Simulation summary

According to PBEsol, sodium rhodium sulfide (NaRhS2) (space group P-3m1, no. 164) (under uniaxial strain of +2% in the [11-20] direction) (remark: doubtful) has a one-third of the trace of the high-frequency dielectric tensor of 11.57 and a long-wavelength refractive index n_∞ averaged over polarisation directions of 3.401.
At the PBEsol level, calcium zinc telluride (CaZn4Te5) (space group I-4m2, no. 119) (remark: doubtful) shows a one-third of the trace of the high-frequency dielectric tensor of 8.017 and a long-wavelength refractive index n_∞ averaged over polarisation directions of 2.832.
At the r2SCAN+D3(BJ) level, In2S2Se (space group I41md, no. 109) shows a one-third of the trace of the high-frequency dielectric tensor of 4.774, a long-wavelength refractive index n_∞ averaged over polarisation directions of 2.185 and an optical birefringence (extraordinary minus ordinary) of -0.056.
At the r2SCAN level, BeCu2Br3Cl (space group Cm, no. 8) shows a one-third of the trace of the high-frequency dielectric tensor of 3.849 and a long-wavelength refractive index n_∞ averaged over polarisation directions of 1.962.
At the SG4 level, beryllium zinc telluride (BeZnTe2) (space group Pmn21, no. 31) shows a one-third of the trace of the high-frequency dielectric tensor of 8.374 and a long-wavelength refractive index n_∞ averaged over polarisation directions of 2.894.
At the r2SCAN level, Fr2TlScCl6 (space group Fm-3m) shows a one-third of the trace of the high-frequency dielectric tensor of 3.072, a long-wavelength refractive index n_∞ averaged over polarisation directions of 1.753 and an optical birefringence (extraordinary minus ordinary) of 0.000.
At the PBEsol level, Na2Mg2PSb (space group P4mm) (remark: doubtful) shows a one-third of the trace of the high-frequency dielectric tensor of 8.412 and a long-wavelength refractive index n_∞ averaged over polarisation directions of 2.900.
At the r2SCAN+D3(BJ) level, Cu2B2STe2Se (space group C2) (remark: doubtful) shows a one-third of the trace of the high-frequency dielectric tensor of 9.838 and a long-wavelength refractive index n_∞ averaged over polarisation directions of 3.136.
At the PBEsol level, Cs2MgPbSeS3 (space group Cm, no. 8) (remark: doubtful) shows a one-third of the trace of the high-frequency dielectric tensor of 5.292 and a long-wavelength refractive index n_∞ averaged over polarisation directions of 2.300.
At the r2SCAN+D4 level, SrCa4O5 (space group C2/m) (+0.8% biaxial strain in the (001) plane) shows a one-third of the trace of the high-frequency dielectric tensor of 3.523 and a long-wavelength refractive index n_∞ averaged over polarisation directions of 1.877.
At the r2SCAN level, SrHOBr (space group P3m1) shows a one-third of the trace of the high-frequency dielectric tensor of 2.977, a long-wavelength refractive index n_∞ averaged over polarisation directions of 1.725 and an optical birefringence (extraordinary minus ordinary) of -0.041.
At the PBEsol level, CaP4 (space group P21/c) (remark: doubtful) shows a one-third of the trace of the high-frequency dielectric tensor of 9.547 and a long-wavelength refractive index n_∞ averaged over polarisation directions of 3.090.
According to PBEsol, Mg2SnPbS2Se2 (space group Cm, no. 8) (+2% [001] uniaxial strain, lateral dimensions fixed) (remark: doubtful) has a one-third of the trace of the high-frequency dielectric tensor of 10.73 and a long-wavelength refractive index n_∞ averaged over polarisation directions of 3.276.
According to r2SCAN+D4, cesium potassium gold antimonide (CsKAuSb) (space group P21/m, no. 11) (2 GPa) (remark: doubtful) has a one-third of the trace of the high-frequency dielectric tensor of 6.991 and a long-wavelength refractive index n_∞ averaged over polarisation directions of 2.644.
At the r2SCAN level, NaLi5H4At2 (space group C222) shows a one-third of the trace of the high-frequency dielectric tensor of 4.247 and a long-wavelength refractive index n_∞ averaged over polarisation directions of 2.061.
At the PBEsol level, NaAgHgSiTe4 (space group I-4, no. 82) (remark: doubtful) shows a one-third of the trace of the high-frequency dielectric tensor of 10.05 and a long-wavelength refractive index n_∞ averaged over polarisation directions of 3.171.